Computed values

ωB97M-V//ωB97X-D3(BJ) gives the gas-phase dissociation SnMe2(iPr)⁺ → SnMe(iPr) + CH3⁺ (remark: not checked against measurements) a fragmentation energy at 0 K of 5.27 eV.
RPBE on r2SCAN geometries gives the recoil ejection of AlF from the surface of fluorinated α-Al2O3(0001), with 5.1 terminal F and 5.1 bridging F per nm² (kick along the outward normal to the group AlF as a whole, which has 2 Al-O and 1 Al-F bonds to the surface and whose Al lies 1.61 Å below the highest atom, 1.37 nm² cell at 0 K) (remark: not checked against measurements) an unrelaxed removal energy of neutral AlF (all atoms fixed) of 9.42 eV.